Calculated properties

diffusion of P along the fcc Ir Σ5 (210)[001] symmetric tilt GB by RPBE (remark: the same calculation in r2SCAN missed its lab check) → segregation energy from its most stable site in bulk Ir (negative if bound) -1.96 eV